Q: What does BEEF-vdW, on RPBE's structures give for a Hf<sub>2</sub>Ti<sub>3</sub>C<sub>4</sub>(001) slab (No. 12)?
A: The E<sub>ads</sub>(Cl) from BEEF-vdW is -3.36 eV.

Q: What does BEEF-vdW, on RPBE's structures give for a HfTi<sub>2</sub>C<sub>2</sub>(10-1) slab (No. 15) (slab: large)?
A: The E<sub>ads</sub>(Cl) from BEEF-vdW is -2.77 eV.